Computed values

SrSbO$_2$I in Cmcm
functional: r2SCAN+rVV10
net magnetic moment: 0.0 μB/atom

Cs$_2$Ag$_2$Cu$_2$TaVTe$_8$ in P2
functional: r2SCAN+rVV10
net magnetic moment: 0.0 μB/atom

Ti$_3$B$_2$C$_2$ in R$\bar{3}$m
functional: DFT (PBEsol)
net magnetic moment: 0.0 μB/atom

Ba$_3$FeWMoO$_9$ in P4mm
functional: r2SCAN meta-GGA
net magnetic moment: 0.0 μB/atom

La$_2$Si$_2$As$_2$P$_3$H in P2$_1$
functional: DFT (PBEsol)
net magnetic moment: 0.0 μB/atom

Cu$_{11}$Zn$_4$GeSe$_{16}$ in R3m
functional: r2SCAN meta-GGA
net magnetic moment: 0.0 μB/atom

Be$_5$SeS$_4$ in I$\bar{4}$m2
functional: r2SCAN meta-GGA
net magnetic moment: 0.0 μB/atom

AgBe2AlO4 in R-3m
functional: r2SCAN meta-GGA
net magnetic moment: 0.0 μB/atom

AgCu$_2$Sc$_3$Se$_6$ in C2/m
functional: r2SCAN meta-GGA
net magnetic moment: 0.0 μB/atom

CuRuSe$_4$ in P2$_1$/c
functional: r2SCAN meta-GGA
net magnetic moment: 0.0 μB/atom

KBa$_3$VAs$_4$ in P$\bar{4}$3n
functional: r2SCAN meta-GGA
net magnetic moment: 0.0 μB/atom

Sr$_3$GeN$_2$ in P4/mbm
functional: r2SCAN meta-GGA
net magnetic moment: 0.0 μB/atom

Zr$_6$NbN$_8$ in Cm
functional: r2SCAN meta-GGA
net magnetic moment: 0.0 μB/atom

SiPN$_3$ in P2$_1$
functional: r2SCAN meta-GGA
net magnetic moment: 0.0 μB/atom

CuMgHg$_2$GaTe$_5$ in C222$_1$
functional: r2SCAN+rVV10
net magnetic moment: 0.0 μB/atom

LiCuO$_2$ in R$\bar{3}$m
functional: r2SCAN+U+rVV10
net magnetic moment: 0.0 μB/atom

Y4Sb3Te5 in P-4m2
functional: r2SCAN+rVV10
net magnetic moment: 0.0 μB/atom

Cu2Ta4O11 in Cc
functional: r2SCAN+U
net magnetic moment: 0.0 μB/atom

Sc$_3$CdN in Pm$\bar{3}$m
functional: r2SCAN meta-GGA
net magnetic moment: 0.0 μB/atom

vanadium(II) fluoride (VF$_2$) in P$\bar{3}$m1
functional: r2SCAN+U+rVV10
net magnetic moment: 0.0 μB/atom

Cs$_5$Co$_9$CuAs$_{10}$ in I$\bar{4}$
functional: r2SCAN meta-GGA
net magnetic moment: 0.0 μB/atom

MnRuSn in F-43m
functional: r2SCAN meta-GGA
net magnetic moment: 0.0 μB/atom

chalcopyrite copper gallium telluride in I$\bar{4}$2d
functional: HSE06+D3
net magnetic moment: 0.0 μB/atom

AcGaN2 in P212121
functional: r2SCAN meta-GGA
net magnetic moment: 0.0 μB/atom

PdBi3 in Im-3
functional: r2SCAN+rVV10
net magnetic moment: 0.0 μB/atom

Te4O9 in R-3
functional: HSE06+D3
net magnetic moment: 0.0 μB/atom

Sr$_4$Ga$_4$Al$_3$Ge$_{16}$ in P$\bar{4}$3n
functional: r2SCAN meta-GGA
net magnetic moment: 0.0 μB/atom

LuHfVB$_6$ in Pbam
functional: HSE06 hybrid DFT
net magnetic moment: 0.0 μB/atom

Mg3IrPt2Bi3 in P3m1
functional: r2SCAN+rVV10
net magnetic moment: 0.0 μB/atom

Mn$_4$Al$_4$Si$_3$ in I4/mmm
functional: r2SCAN meta-GGA
net magnetic moment: 0.0 μB/atom

Pt3Te8 in R-3
functional: r2SCAN+rVV10
net magnetic moment: 0.0 μB/atom

AlTiBO5 in Pnnm
functional: r2SCAN+U
net magnetic moment: 0.0 μB/atom